Simulation summary

[r²SCAN] HoCuIn (P-62m): colour CIELAB (L*) = 78, colour CIELAB (a*) = -1, colour CIELAB (b*) = 4, colour CIELAB (C*) = 4
[r²SCAN] hexagonal Rh6LaSiSb3 (P-6m2, hexagonal): colour CIELAB (L*) = 78, colour CIELAB (a*) = -3, colour CIELAB (b*) = 1, colour CIELAB (C*) = 4
[r2SCAN+rVV10] BaAg2SiTe4 (I222): colour CIELAB (L*) = 64, colour CIELAB (a*) = -1, colour CIELAB (b*) = -4, colour CIELAB (C*) = 4
[r²SCAN] Mg6RhAu2 (P-3m1): colour CIELAB (L*) = 86, colour CIELAB (a*) = 0.00, colour CIELAB (b*) = -1, colour CIELAB (C*) = 1
[r²SCAN] FePt2 (Cmcm): colour CIELAB (L*) = 84, colour CIELAB (a*) = 1, colour CIELAB (b*) = 0.00, colour CIELAB (C*) = 1
[r²SCAN] MoFe5 (F-43m): colour CIELAB (L*) = 81, colour CIELAB (a*) = 1, colour CIELAB (b*) = 4, colour CIELAB (C*) = 4
[r²SCAN] Sc6Te3SeS2 (C2/m): colour CIELAB (L*) = 67, colour CIELAB (a*) = 4, colour CIELAB (b*) = 17, colour CIELAB (C*) = 18
[r2SCAN+rVV10] monoclinic PdCoTe4 (C2/m, monoclinic): colour CIELAB (L*) = 82, colour CIELAB (a*) = 1, colour CIELAB (b*) = 2, colour CIELAB (C*) = 2
[r²SCAN] tetragonal Ru4Ta3Mg (I4/mmm, tetragonal): colour CIELAB (L*) = 79, colour CIELAB (a*) = 0.00, colour CIELAB (b*) = -2, colour CIELAB (C*) = 2
[r²SCAN] monoclinic Ta3ZrMg2N6 (C2/m, monoclinic): colour CIELAB (L*) = 79, colour CIELAB (a*) = -1, colour CIELAB (b*) = 9, colour CIELAB (C*) = 9
[r²SCAN] tetragonal CdCoY2C (P4/mmm, tetragonal): colour CIELAB (L*) = 75, colour CIELAB (a*) = -3, colour CIELAB (b*) = -1, colour CIELAB (C*) = 4
[r²SCAN] tetragonal InNi2CoB (P4/mmm, tetragonal): colour CIELAB (L*) = 74, colour CIELAB (a*) = 1, colour CIELAB (b*) = 3, colour CIELAB (C*) = 3
[r²SCAN] trigonal Ga3Ag2 (P-3m1, trigonal): colour CIELAB (L*) = 91, colour CIELAB (a*) = -2, colour CIELAB (b*) = 1, colour CIELAB (C*) = 2
[r²SCAN] rhombohedral Y8SiSe4S3 (R-3m, rhombohedral): colour CIELAB (L*) = 59, colour CIELAB (a*) = 8, colour CIELAB (b*) = 9, colour CIELAB (C*) = 12
[r2SCAN+rVV10] monoclinic Bi4Sn2In5 (P2/m, monoclinic): colour CIELAB (L*) = 89, colour CIELAB (a*) = 0.00, colour CIELAB (b*) = 1, colour CIELAB (C*) = 1
[r²SCAN] tetragonal Zn2Sc5Sb (I4/mcm, tetragonal): colour CIELAB (L*) = 72, colour CIELAB (a*) = 4, colour CIELAB (b*) = 5, colour CIELAB (C*) = 6
[r²SCAN] Y6SiS5 (C2/m): colour CIELAB (L*) = 51, colour CIELAB (a*) = -1, colour CIELAB (b*) = -5, colour CIELAB (C*) = 5
[r²SCAN] orthorhombic RuDySi (Pnma, orthorhombic): colour CIELAB (L*) = 74, colour CIELAB (a*) = 3, colour CIELAB (b*) = 1, colour CIELAB (C*) = 4
[r²SCAN] orthorhombic Pd2Ru2La3Ge4 (Immm, orthorhombic): colour CIELAB (L*) = 72, colour CIELAB (a*) = -3, colour CIELAB (b*) = 3, colour CIELAB (C*) = 4
[r²SCAN] orthorhombic AuPd3Ca3 (Cmcm, orthorhombic): colour CIELAB (L*) = 77, colour CIELAB (a*) = -1, colour CIELAB (b*) = 10, colour CIELAB (C*) = 10
[r²SCAN] monoclinic Zr5HfN4 (C2/m, monoclinic): colour CIELAB (L*) = 79, colour CIELAB (a*) = -2, colour CIELAB (b*) = 7, colour CIELAB (C*) = 7
[r²SCAN] rhombohedral Al2Au4MgLa (R-3m, rhombohedral): colour CIELAB (L*) = 83, colour CIELAB (a*) = 0.00, colour CIELAB (b*) = 6, colour CIELAB (C*) = 6
[r²SCAN] hexagonal RhBaO3 (P6_3/mmc, hexagonal): colour CIELAB (L*) = 50, colour CIELAB (a*) = -2, colour CIELAB (b*) = -4, colour CIELAB (C*) = 4
[r²SCAN] orthorhombic AuAgLa2 (Pmn2_1, orthorhombic): colour CIELAB (L*) = 79, colour CIELAB (a*) = 4, colour CIELAB (b*) = 10, colour CIELAB (C*) = 11
[r²SCAN] tetragonal PdAgF4 (I4/mcm, tetragonal): colour CIELAB (L*) = 54, colour CIELAB (a*) = -13, colour CIELAB (b*) = 20, colour CIELAB (C*) = 24
[r²SCAN] orthorhombic SnNiTe (Pca2_1, orthorhombic): colour CIELAB (L*) = 82, colour CIELAB (a*) = 1, colour CIELAB (b*) = 0.00, colour CIELAB (C*) = 1
[r²SCAN] hexagonal In5AgY3 (P-62m, hexagonal): colour CIELAB (L*) = 77, colour CIELAB (a*) = 0.00, colour CIELAB (b*) = -4, colour CIELAB (C*) = 4
[r²SCAN] HfTa2Al2 (P4/mbm): colour CIELAB (L*) = 72, colour CIELAB (a*) = 1, colour CIELAB (b*) = -3, colour CIELAB (C*) = 3
[r²SCAN] hexagonal Ga3Pd2Sc3 (P-62m, hexagonal): colour CIELAB (L*) = 80, colour CIELAB (a*) = 0.00, colour CIELAB (b*) = 6, colour CIELAB (C*) = 6
[r²SCAN] tetragonal ZnNb4Ti (P4/mmm, tetragonal): colour CIELAB (L*) = 80, colour CIELAB (a*) = 3, colour CIELAB (b*) = 2, colour CIELAB (C*) = 3
[r²SCAN] NiRh2Zn (P4/mmm): colour CIELAB (L*) = 83, colour CIELAB (a*) = 5, colour CIELAB (b*) = 1, colour CIELAB (C*) = 5
[r²SCAN] orthorhombic Sn9In2Ba3 (Immm, orthorhombic): colour CIELAB (L*) = 84, colour CIELAB (a*) = 2, colour CIELAB (b*) = 2, colour CIELAB (C*) = 3